Simulation summary

With rVV10, we obtain for monoclinic Pt₂O₂SeS (No. 6) a density of 9.619 g/cm³, a mean distance to the nearest neighbour of 2.275 Å, a mean distance from Se to its 3 nearest neighbours of 2.442 Å and a mean distance from S to its 3 nearest neighbours of 2.312 Å.
Calculations on the (001) surface of hessite (silver telluride) (film 3.8 angstroms in thickness) with hybrid DFT (HSE06) yield an ionization potential of 3.95 eV.